{"formula": "niobium at the (101̄3)[12̄10] symmetric tilt grain boundary in hcp ruthenium", "case": "area per solute atom of 0.67 nm²", "xc": "DFT-PBEsol", "remark": "the same calculation in r2SCAN missed its lab check", "segregation energy from a substitutional site in bulk Ru (negative if bound) (most stable site) [eV]": -0.60}